Simulation summary

1. RuSc<sub>4</sub> (R-3m, #166): PBEsol (remark: without LO-TO splitting) maximum zone-center phonon frequency (no LO-TO splitting) 272 1/cm
2. Br<sub>4</sub>CsLi<sub>2</sub>Rb (Imm2, #44), +2.4% shear, axes [100] and [010]: PBEsol (remark: doubtful) hole effective mass (harmonic mean over directions) 1.130 mₑ
3. VSn3S7Se (P3m1), -1% biaxial strain in the (0001) plane: rVV10 calculated bandgap energy 0.00 eV
4. C<sub>3</sub>Mo<sub>4</sub>Ta<sub>2</sub> (C2/m, #12), ordering with C2/m symmetry, 39% of pairs unlike: r²SCAN average volume per atom 12.9 A^3/atom
5. CuFe<sub>2</sub>Se<sub>4</sub> (C2/m, #12): r²SCAN (remark: doubtful) shear modulus (VRH average) 19.05 GPa, Hill-averaged Young's modulus 49.49 GPa, Poisson's ratio from the Hill-averaged bulk and shear moduli 0.299, isotropic aggregate V<sub>P</sub> 3.230 km/s, S-wave velocity of the polycrystalline material 1.730 km/s, Θ<sub>D</sub> (elastic) 218.3 K
6. NiSe<sub>2</sub> (P6<sub>3</sub>/mmc, #194): optB86b-vdW (remark: doubtful: it includes the strain energy of another functional's geometry) ΔE relative to the pyrite structure 140.1 meV per atom
7. TeZn (P6<sub>4</sub>22, #181): PBEsol bulk modulus B<sub>0</sub> 56 GPa [observed: TeZn (cubic ZnS type, F-43m): bulk modulus 51 GPa (mean cation polyhedral modulus, equals crystal's by symmetry)]
8. PbS<sub>4</sub>TeZn<sub>4</sub> (Imm2, #44): r²SCAN ΔE<sub>f</sub> -0.73 eV/atom
9. FeO<sub>6</sub>RuSc<sub>2</sub> (P4/mmm, #123): r²SCAN N(E) within ~0.2 eV of E<sub>F</sub> 0.354 states/eV per atom, DOS spin polarization near E<sub>F</sub> -55.19 %, largest local magnetic moment (spin contribution) 3.862 μB
10. H<sub>4</sub>Si (I-43m, #217): HSE06+BSE binding energy of the first direct exciton 1.990 eV, E<sub>X</sub> (lowest bright state) 6.354 eV, index of refraction at 589 nm (excitons included) 1.727
11. C4H11NO2Te (Pmn21), at 3 GPa: r2SCAN+D3(BJ) (remark: without LO-TO splitting) maximum zone-center phonon frequency (no LO-TO splitting) 3397 1/cm
12. Mn<sub>3</sub>Se<sub>4</sub> (P6<sub>3</sub>/m, #176), treated as non-magnetic: HSE06 calculated bandgap energy 0.00 eV